Formula; System; Method; Remark; Result
CF3C(O)2CHCO/Cu(111) adsorption system; -; rev-vdW-DF2; this method missed its lab check; formation energy relative to H2O(g), CH4(g), HF(g) and H2(g) 8.28 eV
amorphous oxide with a metal composition of In:Ga:Zn = 4:1:1; "O atom (bonded to 3 In; 2.81 Å from the defect) at interstitial H (charge +1; as a hydroxyl; nearest metals In at 2.6 Å, Zn at 2.6 Å, In at 2.7 Å, In at 2.8 Å and Ga at 3.2 Å)"; r2SCAN; "such values missed their lab check; a learned potential made the glass"; "oxygen-17 quadrupolar coupling C_Q 6.04 MHz; ηQ 0.60"